First-principles data

## RuCr2V3 (P4/mmm, tetragonal), (1 0 1) surface, t_film = 8.3 Å
PET-OMat-S (machine-learned potential) results
surface energy: 3.08 J/m²

## SnZnBa2 (P21/m, monoclinic), (0 1 0) surface, t_film = 14.4 Å
HISS results
electron affinity (EA): 2.47 eV

## Co3Zr2Hf (P-3m1, trigonal)
r2SCAN results
remark: doubtful
volume per atom: 16.3 Å^3/atom

## Ga12Cu2LaSr (I4/mmm, tetragonal)
PBEsol results
density of states N(E) averaged over approximately EF ± 0.4 eV: 0.251 states/eV per atom
mixing enthalpy with respect to P4/mmm SrCuGa6 and P4/mmm LaCuGa6: 1.875 meV per atom

## CaMg3O4 (Pmmm), N substituting for O (site 2 of 3), 1 in 16
r2SCAN+D4 results
total spin moment ms of the cell: 1 μ_B
maximum local spin moment: 0.686 μ_B

## VRhSb (F-43m), (110) surface, 4.2 Å film
PBEsol results
electron affinity (EA): 4.48 eV

## GeBi2S4 (R-3m, rhombohedral), two-dimensional structure, 2-layer-thick film
optB86b-vdW results
electron affinity (EA): 5.27 eV

## Si2Te, neutral point defect v_Si (next to 4 Si) in a sheet, 24-atom simulation cell
r2SCAN results
vertical height h between the lowest and highest atoms: 7.226 Å
average outward displacement of the defect's nearest neighbors: -0.367 Å
largest displacement of a host atom: 1.157 Å